crystal, space group, case, functional, calculated band gap [eV]
C8H10N2O6, P1, -2.4% uniaxial strain along [100], M11, 9.78